First-principles data

Task: estimate the r²SCAN result for At2BaH2O2Zn (Cm, no. 8).
Answer: volume 24 Å3/atom

Q: What does HSE06 give for AuInPt3Sn (P3m1, no. 156)?
A: The volume is 17 Å3/atom.

Q: What does r²SCAN give for Fe2Hf3Ni (P4/mmm, no. 123) (+2% uniaxial strain along [100])?
A: The volume is 16 Å3/atom.

Task: estimate the HSEsol+SOC result for AlNb2 (I4/mmm, no. 139).
Answer: volume 17 Å3/atom